DFT results

Formula, Symmetry, System, Theory, Remark, Result
Y2Rh3Sn5, "P2_1, monoclinic", "substitutional Al impurity at the Sn site (Al_{Sn}) (site 5 of 5), 1 in 20", r²SCAN+D3(BJ), doubtful: it includes the strain energy of another functional's geometry, substitution energy 0.18 eV
Sc8P3Te3S, "R-3m, rhombohedral", "neutral P self-interstitial (P_{i}), 30-atom cell", r²SCAN, -, largest shift of a host atom 0.207 Å